DFT results

compound; symmetry; functional; result
Mn2Na3Se6Zr; C2/m; r2SCAN; "magnitude of the Zr quadrupole coupling constant 11.8 MHz; highest pure quadrupole resonance frequency of zirconium 3.55 MHz"
C22H18CoN2O10; P-1; r2SCAN+rVV10; "magnitude of the Co quadrupole coupling constant 165 MHz; highest pure quadrupole resonance frequency of cobalt 35.3 MHz"
InNb2Ni2; P42/mnm; r2SCAN; "magnitude of the In quadrupole coupling constant 200 MHz; highest pure quadrupole resonance frequency of indium 33.3 MHz"
Ba4OZn; Cmcm; r2SCAN; "magnitude of the O quadrupole coupling constant 0.243 MHz; highest pure quadrupole resonance frequency of oxygen 0.067 MHz"
As2Cs2KY; Ibam; r2SCAN+rVV10; "magnitude of the As quadrupole coupling constant 40.7 MHz; highest pure quadrupole resonance frequency of arsenic 20.3 MHz"
MgCr2F12; P-1; r2SCAN+U+rVV10; "magnitude of the Cr quadrupole coupling constant 38.7 MHz; highest pure quadrupole resonance frequency of chromium 20.0 MHz"
HfNbZr6; Amm2; r2SCAN; "magnitude of the Nb quadrupole coupling constant 23.0 MHz; highest pure quadrupole resonance frequency of niobium 3.75 MHz"
Ba8Ca2Sr; C2/m; r2SCAN; "magnitude of the Ca quadrupole coupling constant 0.515 MHz; highest pure quadrupole resonance frequency of calcium 0.110 MHz"
HfCuAl; Imm2; r2SCAN; "magnitude of the Al quadrupole coupling constant 8.48 MHz; highest pure quadrupole resonance frequency of aluminum 2.54 MHz"
Cu3F12K2Sr; R-3m; r2SCAN; "magnitude of the Sr quadrupole coupling constant 63.3 MHz; highest pure quadrupole resonance frequency of strontium 10.5 MHz; zz component of the Cu electric-field-gradient tensor in its principal axis system -7.04 ×10²¹ V/m²; EFG asymmetry (Cu) 0.02; magnitude of the Cu quadrupole coupling constant 37.4 MHz; highest pure quadrupole resonance frequency of copper 18.7 MHz"
Pt2ScSr; P4/mmm; r2SCAN; "magnitude of the Sc quadrupole coupling constant 9.09 MHz; highest pure quadrupole resonance frequency of scandium 1.95 MHz"
HfPt5Zn2; I4/mmm; r2SCAN; "magnitude of the Zn quadrupole coupling constant 5.18 MHz; highest pure quadrupole resonance frequency of zinc 1.56 MHz"